Computed values

formula  symmetry  system  functional  remark  result
ordered W0.5Mo1.5N  P-4m2, #115  neutral point defect Mo_W, periodic cell with 24 atoms  r2SCAN+SOC  -  mean density of states in a window of roughly ±0.4 eV centred on EF 0.581 states/eV per atom
Ta3Mo  Immm, #71  -  DFT (PBEsol)  -  mean density of states in a window of roughly ±0.4 eV centred on EF 0.939 states/eV per atom
Ba2Pt3AuGa4  P-4m2, #115  point defect Ir_Pt (4-fold site), 1 of 12 replaced  rev-vdW-DF2  -  mean density of states in a window of roughly ±0.4 eV centred on EF 0.549 states/eV per atom
Ti2Ir3Rh3  P-6m2, #187  point defect Ta_Ti (site 2 of 2), 1 of 6 replaced  hybrid DFT (HSE06)  -  mean density of states in a window of roughly ±0.4 eV centred on EF 0.555 states/eV per atom
Ba2Mg4Sn3Sb  P-4m2, #115  neutral point defect Sn_i, periodic cell with 40 atoms  vdW-DF3-opt1  doubtful  mean density of states in a window of roughly ±0.4 eV centred on EF 0.238 states/eV per atom
Zr5Zn2Sn  Fmmm, #69  neutral point defect Zr_Zn, periodic cell with 32 atoms  DFT (r2SCAN)  -  mean density of states in a window of roughly ±0.4 eV centred on EF 1.062 states/eV per atom
Ca5Zn3  Fmmm, #69  -  DFT (LDA)  -  mean density of states in a window of roughly ±0.4 eV centred on EF 0.932 states/eV per atom
Zr4Co7Ge6  Im-3m, #229  point defect Mn_Zr, with 25% manganese  r2SCAN+rVV10  doubtful: the cells may be in different spin or electronic states, so their differences needn't come from the stated change  mean density of states in a window of roughly ±0.4 eV centred on EF 0.519 states/eV per atom; M_tot per cell 9.174 μB
WNi7  P-6m2  Pd substituting for Ni (site 3 of 3), 1 in 21  vdW-DF-cx  -  mean density of states in a window of roughly ±0.4 eV centred on EF 1.279 states/eV per atom
ZrTi4NbN6  P3m1, #156  neutral point defect Zr_Ti (site 1 of 4), periodic cell with 48 atoms  hybrid DFT (HSE06)  doubtful: the cells may differ in a second way, such as a distortion that only some of them made, so their differences needn't come from the stated change  mean density of states in a window of roughly ±0.4 eV centred on EF 0.317 states/eV per atom
MgAgCu2  I-4m2, #119  -  DFT (PBEsol)  -  mean density of states in a window of roughly ±0.4 eV centred on EF 0.297 states/eV per atom
LuCuAl  P31m, #157  -  HSEsol  -  mean density of states in a window of roughly ±0.4 eV centred on EF 0.399 states/eV per atom
TiSbSe  Immm, #71  -  DFT (r2SCAN)  -  mean density of states in a window of roughly ±0.4 eV centred on EF 0.288 states/eV per atom
Ru4Rh3Co5  P3m1, #156  -  DFT (r2SCAN)  -  mean density of states in a window of roughly ±0.4 eV centred on EF 1.027 states/eV per atom; spin polarization P close to the Fermi level -8.30 %; maximum atom-resolved spin moment 1.998 μB
Sr2CoAuN  P4/mmm, #123  neutral point defect V_Co, periodic cell with 30 atoms  DFT (PBEsol)  -  mean density of states in a window of roughly ±0.4 eV centred on EF 0.444 states/eV per atom; spin polarization P close to the Fermi level -4.06 %; M_tot per cell 1.182 μB; maximum atom-resolved spin moment 0.597 μB
Sc3ZnAl2  P4/mmm, #123  point defect Li_Zn, 1 of 4 replaced  AM05  -  mean density of states in a window of roughly ±0.4 eV centred on EF 0.633 states/eV per atom